Computed values

- CuFeBr2I2 (P1, No. 1), (010) in-plane biaxial strain of +2%: SCAN0 net magnetization 0.0 Bohr magnetons per atom
- CuPdFeF6 (P42nm, No. 102): PBE+U net magnetization 0.3 Bohr magnetons per atom
- MnFe4Pt3Pd4 (Pmmm, No. 47): HSE06 (remark: not the ground state) net magnetization 1.7 Bohr magnetons per atom
- Cr2OSBr2 (Pmmn, No. 59), under an applied pressure of 1 GPa: LDA net magnetization 1.0 Bohr magnetons per atom
- MnFe2Co4Ni2 (P3m1, No. 156), cell parameters taken from MnFe2Co4Pd2: HSE06 net magnetization 2.1 Bohr magnetons per atom
- Fe3PtNi2 (P3m1, No. 156), cell parameters taken from Ru3PtNi2: LDA net magnetization 1.6 Bohr magnetons per atom
- Cs2MoF6 (P-3m1, No. 164): LDA net magnetization 0.2 Bohr magnetons per atom
- MnAu3In (P21/m, No. 11): HISS net magnetization 0.9 Bohr magnetons per atom